[r²SCAN] orthorhombic AuAg2 (Cmcm, #63): intrinsic resistivity at 300 K = 3.2 μΩ-cm
[r²SCAN] cubic CuRu7 (Fm-3m, #225): intrinsic resistivity at 300 K = 27.9 μΩ-cm